Computed values

Calculations on TaWAl2N4 (No. 156) with PBE (remark: doubtful: it includes the strain energy of another functional's geometry) yield an E_f of -0.80 eV per atom.
Calculations on Hf2CTe2 (No. 139) with r²SCAN+D3(BJ) yield an E_f of -0.66 eV per atom.
With r²SCAN+rVV10, we obtain for BaI2 (No. 166) an E_f of -2.27 eV per atom. Measurements on BaI2 (Pnma) find a formation enthalpy of -605 kJ/mol (298 K).
With revPBE, we obtain for CoPt2NiAl4 (No. 6) (remark: doubtful: it includes the strain energy of another functional's geometry) an E_f of -0.65 eV per atom.
Calculations on Sr2RuMnO6 (No. 87) with PBE+U yield an E_f of -2.40 eV per atom.
With rev-vdW-DF2, we obtain for CaTl2C2 (P-3m1) an E_f of 0.92 eV per atom.
With LDA, we obtain for ScGa2AlN4 (No. 6) (remark: doubtful: it includes the strain energy of another functional's geometry) an E_f of -1.20 eV per atom.
Calculations on Fe3Rh2Co3Ga2 (No. 99) with PBE yield an E_f of -0.23 eV per atom.
Calculations on HgCdS2 (No. 123) with PBEsol yield an E_f of -0.29 eV per atom.
With rev-vdW-DF2, we obtain for SnGe2Sb2Se6 (No. 160) an E_f of -0.26 eV per atom.
With SevenNet-0 (machine-learned potential), we obtain for LiNaO2 (No. 123) an E_f of -0.77 eV per atom.
Calculations on Ba2SbTaO6 (No. 123) with PBE yield an E_f of -2.42 eV per atom.
Calculations on Ag3CuSn2 (No. 71) with PBE yield an E_f of 0.09 eV per atom.
Calculations on SnPb3Ge4 (No. 215) with PBE+rVV10L yield an E_f of 0.23 eV per atom.
Calculations on Sn2ZnF6 (No. 71) with LDA (remark: doubtful: it includes the strain energy of another functional's geometry) yield an E_f of -2.34 eV per atom.
With PET-OMat-S (machine-learned potential), we obtain for Cr4AlN3 (P63/mmc) an E_f of -0.41 eV per atom.
Calculations on Ag5CuSn6 (No. 164) with PBE yield an E_f of 0.02 eV per atom.
Calculations on GeSi3 (R3m) with r²SCAN+rVV10 (remark: doubtful: it includes the strain energy of another functional's geometry) yield an E_f of 0.01 eV per atom.
Calculations on Rb2ClBr (No. 99) with AM05 (remark: doubtful: it includes the strain energy of another functional's geometry) yield an E_f of -1.78 eV per atom.
With revTPSS, we obtain for CoZn2O3 (No. 36) (ferromagnetic) (remark: doubtful: it includes the strain energy of another functional's geometry) an E_f of -1.12 eV per atom.
With MS2, we obtain for HfVTi2O8 (Cmm2) (remark: doubtful: it includes the strain energy of another functional's geometry) an E_f of -3.16 eV per atom.
Calculations on SrBaTi2O6 (No. 225) with PBE yield an E_f of -3.11 eV per atom.
Calculations on GaSe (No. 140) with LDA yield an E_f of -0.41 eV per atom. When GaSe (phase not stated) is measured, the formation enthalpy is -0.82391 eV/atom (298 K).
With PBE, we obtain for Hf8Al4CN3 (No. 164) (remark: doubtful: it includes the strain energy of another functional's geometry) an E_f of -1.05 eV per atom.
Calculations on Ge2InSbTe5 (P-3m1) (P-3m1 order with 0% unlike pairs) with r²SCAN+rVV10 (remark: doubtful: it includes the strain energy of another functional's geometry) yield an E_f of -0.15 eV per atom.
Calculations on GaAlP2 (No. 8) with MACE-MPA-0+D3(BJ) (machine-learned potential) yield an E_f of -0.49 eV per atom.
Calculations on ZrGeSiO6 (No. 3) with PBE yield an E_f of -2.54 eV per atom.
With PBEsol, we obtain for GeBiSbTe4 (No. 119) an E_f of -0.02 eV per atom.
With SevenNet-0 (machine-learned potential), we obtain for TiTaW2Mo4 (R-3m) an E_f of -0.25 eV per atom.
With PET-MAD-S 1.6 (machine-learned potential), we obtain for TiSi2 (No. 225) an E_f of 0.07 eV per atom. In experiments on TiSi2 (orthorhombic, Fddd), the formation enthalpy is -42.9 kcal/mol.
Calculations on TiIr3O8 (No. 10) with PBEsol (remark: doubtful: it includes the strain energy of another functional's geometry) yield an E_f of -1.41 eV per atom.
With MACE-MPA-0 (machine-learned potential), we obtain for L12 NiPt3 (Pm-3m) an E_f of -0.06 eV per atom.